formula, symmetry, case, theory, result
CaMg6ZnO8, P4/mmm, -, HSE06, calculated widest band gap in the vicinity of the Fermi level 4.509 eV; calculated occupied-unoccupied gap 4.509 eV
SnPd, "P6_3/mmc, no. 194", "(10-10) face, 10.6 Å film", r2SCAN, avg. NN distance rNN 2.703 Å; film thickness (nucleus to nucleus) 9.137 Å; minimum distance between any two atoms 2.689 Å